Computed values

Formula & Case & Method & Remark & XPS chemical shift of Al 2p3/2 from the substrate component [eV] & Al 2p3/2 XPS shift due to initial-state effects, measured from the substrate's own peak [eV] & Relaxation contribution to the Al 2p3/2 chemical shift with respect to the substrate peak [eV] \\
\hline
hydroxylated (0001) surface of α-Al$_2$O$_3$ with a bridging OH density of 15.3 nm⁻² & Al atom (bonded to 3 C, and to O of the surface) of intact adsorbed AlMe3, surface concentration Γ = 0.73 nm⁻² & r2SCAN ΔSCF on r2SCAN+rVV10 geometries & its lab check passed, but had no case like this & -0.64 & -0.74 & 0.10 \\